When NbSe6TaZr [P3m1] is calculated with PBEsol (remark: doubtful: it includes the strain energy of another functional's geometry), the energy of formation is -0.66 eV/atom.
We ran LDA on CoRu3 [Imm2] (+1.5% uniaxial strain along [010]) and found that its net moment is 0.00 μB/atom.
When CN4Ti5 [I4/m] (+1.6% biaxial strain in the (001) plane) is calculated with GFN1-xTB (tight binding), the energy relative to the unstrained cell is 6.191 meV/atom and the mean in-plane stress, positive in tension is 5.926 GPa.
We ran PBE on CN2NbTa2 [Pm] (+3% biaxial strain in the (100) plane) and found that its density of states within about 0.2 eV of the Fermi level is 0.254 states/eV per atom, its energy relative to the unstrained cell is 35.65 meV/atom and its mean in-plane stress, positive in tension is 15.39 GPa.